DFT results

BaLaCuS3 [P2_1/m], (010) face, 4.1-Å-thick slab | BEEF-vdW (remark: doubtful: the result may have an error that comes from the set-up or the analysis) | EA: 3.0 eV
CrIr2Zn [P4/mmm], neutral V_Ir, 32-atom host supercell | r²SCAN | average DOS within approximately ±0.4 eV of the Fermi level: 0.712 states/eV per atom
LaScP [I4/mmm], (100) surface, 6.3 Å film | PBEsol | calculated band gap Eg: 0.0 eV
Sc2PdCu [P4/mmm] | r²SCAN | formation energy from the elements: -0.6 eV/atom
BaCaNi4Ge2 [P-6m2], (11-20) surface, 6.1 Å film | HSE12s (remark: doubtful: it includes the strain energy of another functional's geometry) | E_surf: 1.1 J/m2
Y2Au4ZnGa3 [P-4m2], neutral V_Ga (5-fold site), pure-element reservoirs, 30-atom supercell | PBEsol | E_form: 1.2 eV
double perovskite MgLa2ZrO6 | r2SCAN+D3(BJ) | formation energy from the elements: -3.7 eV/atom
Y5Ir2Sb [Fmmm], neutral Sb vacancy, 32-atom cell, from the pure elements | r²SCAN | E_form: 3.4 eV
TaNi2Zn [P4/mmm] | HSE06 | calculated band gap Eg: 0.0 eV
Co3Pt3Ni2 [Immm], (100) surface, 3.6 Å film | r²SCAN | average DOS within approximately ±0.2 eV of the Fermi level: 0.923 states/eV per atom | spin polarization near EF: -62.13 % | largest single-site spin moment (m_max): 2.255 μB
Mg2MoInO6 [R3] | PBEsol | calculated largest gap near EF: 2.320 eV | calculated E_LUMO − E_HOMO: 0.000 eV
Li2O [P4_2/mnm], (110) face, 12.1-Å-thick slab | PBEsol | E_surf: 0.7 J/m2